Calculated properties

## ilmenite-type MgSnO3 (space group R-3)
r²SCANh, of the electrons alone, at long wavelengths results
birefringence: 0.084
refractive index: 1.852

## CaSbO2Cl (space group P21/m, #11)
r²SCAN+rVV10 results
magnetic moment: 0.00 μB/atom

## pyrite-type germanium oxide(111) slab
r²SCAN results
surface energy: 0.81 J/m2

## MoYO3 (space group Pnma, #62)
Boltzmann equation in r²SCAN+U results
share of the lattice thermal conductivity that is tunnelling between modes at 300 K by the Boltzmann equation in r2SCAN+U: 29.49 %
mean width of the phonons, as a share of their frequency, in r2SCAN+U at 300 K: 6.5 %

## Mn2La2RbO7 (space group I4/mmm, #139)
r²SCAN results
volume: 12.8 Å³/atom

## ZnMg8N6 (space group P63/mcm, #193)
phonons at Γ and the response to a field (r²SCAN) results
static permittivity, as AMSET was given it: 13.6
polar phonon's effective energy: 64 meV

## magnesium orthogermanate(130) slab (space group Cmc21, #36)
r²SCAN results
surface energy: 1.02 J/m2

## molybdenum borosilicide(111) slab (space group I4/mcm, #140)
r²SCAN results
surface energy: 3.03 J/m2